First-principles data

compound  symmetry  functional  real part of the dielectric function at 633 nm  imaginary relative permittivity (2nk) at 633 nm
hexagonal Cu3 In1 Ni2  #191  r2SCAN  -3.6  14
orthorhombic In2 K1 Mg3  #71  r2SCAN  2.1  27
tetragonal Ca2 Ga3 Pt4 Sb1  #115  r2SCAN  -12  16
monoclinic Ca4 In5 Pt2  #10  r2SCAN  -9.2  12
monoclinic Hf1 Nb2 Ti2  #11  r2SCAN  -8.3  20
cubic Al4 Ca3 Pt4  #217  r2SCAN  -11  20
monoclinic Cr2 Ir1 V8  #12  r2SCAN  -0.07  30
monoclinic Ag3 F1 O1  #12  r2SCAN  6.8  4.7
monoclinic Ni1 Sc1 Si2 Zr1  #12  r2SCAN  6.3  19
Mg6Ir2Cu  P-3m1  r2SCAN  -3.5  14
tetragonal Sb1 Sn1 Te2  #123  r²SCAN+rVV10  -23  21
tetragonal Au4 Mg5 Rh1  #123  r2SCAN  -24  15
monoclinic Hf1 Ni1 Si2 Zr1  #12  r2SCAN  5.9  21
CaFe4As3  Pnma  r2SCAN  0.44  15
orthorhombic Al1 Cu2 Ga1 Sr1  #44  r2SCAN  -8.5  23
orthorhombic Al5 Ca1 Ni1 Pd1  #44  r2SCAN  -1.7  19
hexagonal Ge1 Ru3 Sc3 Si2  #189  r2SCAN  2.2  22
SrCuZn6  P4/mmm  r2SCAN  -22  12
hexagonal Cu1 S2 Ta1  #186  r2SCAN  14  16
tetragonal Ni<sub>3</sub>B (trinickel boride)  #82  r2SCAN  -8.9  17
tetragonal Au2 La1 Zn4  #136  r2SCAN  -8.3  23
tetragonal Ga4 Hf1 Ta2  #139  r2SCAN  3.0  21
tetragonal As2 Ba1 Cu2  #139  r2SCAN  1.7  3.3
orthorhombic In3 Pd2 Sr1  #63  r2SCAN  -5.0  19